compound; space group; system; theory; remark; result
YPdAl5; P4/mmm; -; PBEsol; -; "DOS within ~0.2 eV of E_F 0.312 states/eV per atom; Hill-averaged shear modulus G_H 63.99 GPa; Young's modulus (Voigt–Reuss–Hill average) 157.1 GPa; elastic stiffness coefficient c11 204.5 GPa; elastic stiffness coefficient c12 22.91 GPa; elastic stiffness coefficient c13 53.53 GPa"
NaAu3MnTe4; P-43m; same cell size and shape as NaAu3TiTe4; r2SCAN; doubtful; DOS within ~0.2 eV of E_F 0.449 states/eV per atom
FeIr8; I4/mmm; +3% biaxial strain in the (001) plane; r2SCAN; doubtful: the average over energy may be far from the value at the Fermi level itself, and can even change the other way; DOS within ~0.2 eV of E_F 0.923 states/eV per atom
V4Mn; R-3m; on the lattice of V4W; EV93; -; DOS within ~0.2 eV of E_F 1.294 states/eV per atom
HfZr2STe5; Cm; (001) plane strained biaxially by +1%, remaining dimensions unchanged; r²SCAN+rVV10; -; DOS within ~0.2 eV of E_F 0.163 states/eV per atom
FePdNi; Imm2; -; PBEsol; -; "DOS within ~0.2 eV of E_F 0.729 states/eV per atom; mean carrier speed at the Fermi energy 3.722 10⁵ m/s; spin polarisation in the vicinity of the Fermi level -57.05 %; largest local spin magnetic moment μ_spin 2.854 μB; ΔE (vs. Amm2 phase) -6.28 meV per atom"
Co2AgAl3; P3m1; -; TPSS; doubtful: the run may have ended in a false, metastable or unconverged electronic or spin state; "DOS within ~0.2 eV of E_F 1.119 states/eV per atom; spin polarisation in the vicinity of the Fermi level -3.93 %; largest local spin magnetic moment μ_spin 1.135 μB"
SrScAg2Ga2; P-3m1; -; r²SCAN+rVV10; -; DOS within ~0.2 eV of E_F 0.461 states/eV per atom
InGe2; I4/mmm; -; LDA; -; "DOS within ~0.2 eV of E_F 0.436 states/eV per atom; mean carrier speed at the Fermi energy 11.76 10⁵ m/s"
Sc4SbS3; I4/mmm; same cell size and shape as Sc4AsS3; PBEsol; -; DOS within ~0.2 eV of E_F 0.434 states/eV per atom
Mn2Ir2Co2GaSi; P-4m2; under biaxial strain of -0.75% in the (001) plane; r2SCAN; -; "DOS within ~0.2 eV of E_F 0.333 states/eV per atom; spin polarisation in the vicinity of the Fermi level 74.21 %; largest local spin magnetic moment μ_spin 3.467 μB"
EuNi; Cmcm; same cell size and shape as EuPd; r2SCAN; doubtful: the average over energy may be far from the value at the Fermi level itself, and can even change the other way; DOS within ~0.2 eV of E_F 3.017 states/eV per atom